{"formula": "ordered In0.25Al0.75N", "sg": "Pm", "xc": "HSE06", "calculated minimum direct band gap [eV]": 3.369}
{"formula": "SrHfV2O8", "sg": "C2/m", "case": "-1.5% uniaxial strain along [001]", "xc": "vdW-DF2", "calculated minimum direct band gap [eV]": 2.864}
{"formula": "RbLi2TeF", "sg": "P4/mmm", "xc": "DD-r2SCANH", "calculated minimum direct band gap [eV]": 3.338}
{"formula": "AgCd2InSe4", "sg": "Cm", "xc": "HSE06", "calculated minimum direct band gap [eV]": 0.737, "hole effective mass (harmonic mean over directions) [m₀]": 0.303}